Calculated properties

r²SCAN with half a core hole gives the O atom (of those within 4 Å) whose 1s level changes most at an O vacancy (charge +2) in a-InGaO (In:Ga = 3:1) (remark: such values missed their lab check; a learned potential made the glass; some sites aren't minima in HSE06; some sites include a lasting rearrangement of the glass) a scatter (1σ) of the centroid of the O K-edge absorption (over 35 sites) of 0.35 eV, a centroid of the O K-edge absorption (over 528 to 548 eV, with 1 eV broadening, calibrated to ZnO's measured peak, mean over the 7 sites where it's bonded to 2 In and 1 Ga) of 538.73 eV, a centroid of the O K-edge absorption (over 528 to 548 eV, with 1 eV broadening, calibrated to ZnO's measured peak, mean over the 6 sites where it's bonded to 2 In and 2 Ga) of 538.72 eV, a centroid of the O K-edge absorption (over 528 to 548 eV, with 1 eV broadening, calibrated to ZnO's measured peak, mean over the 6 sites where it's bonded to 3 In) of 538.39 eV, a centroid of the O K-edge absorption (over 528 to 548 eV, with 1 eV broadening, calibrated to ZnO's measured peak, mean over the 6 sites where it's bonded to 3 In and 1 Ga) of 538.44 eV and a centroid of the O K-edge absorption (over 528 to 548 eV, with 1 eV broadening, calibrated to ZnO's measured peak, mean over the 8 sites where it's bonded to 4 In) of 538.11 eV.
LAK with a full core hole on r²SCAN geometries gives the O atom (of those within 4 Å) whose 1s level changes most at an O vacancy (charge +2) in a-GaZnO (Ga:Zn = 1:1) (remark: such values missed their lab check; a learned potential made the glass; most sites include a lasting rearrangement of the glass) a scatter (1σ) of the centroid of the O K-edge absorption (over 36 sites) of 0.17 eV, a centroid of the O K-edge absorption (over 528 to 548 eV, with 1 eV broadening, calibrated to ZnO's measured peak, mean over the 12 sites where it's bonded to 2 Ga and 1 Zn) of 538.63 eV, a centroid of the O K-edge absorption (over 528 to 548 eV, with 1 eV broadening, calibrated to ZnO's measured peak, mean over the 3 sites where it's bonded to 2 Ga and 2 Zn) of 538.48 eV, a centroid of the O K-edge absorption (over 528 to 548 eV, with 1 eV broadening, calibrated to ZnO's measured peak, mean over the 5 sites where it's bonded to 3 Ga) of 538.49 eV, a centroid of the O K-edge absorption (over 528 to 548 eV, with 1 eV broadening, calibrated to ZnO's measured peak, mean over the 5 sites where it's bonded to 3 Ga and 1 Zn) of 538.68 eV and a centroid of the O K-edge absorption (over 528 to 548 eV, with 1 eV broadening, calibrated to ZnO's measured peak, mean over the 7 sites where it's bonded to 1 Ga and 2 Zn) of 538.59 eV.